According to HSEsol+SOC, Sc4Ag2NiAl (R-3m) has a calculated E<sub>gap</sub> of 0.00 eV.

According to LDA, BiPOS<sub>2</sub> (P4/nmm) (P = 1 GPa) has a calculated E<sub>gap</sub> of 0.00 eV.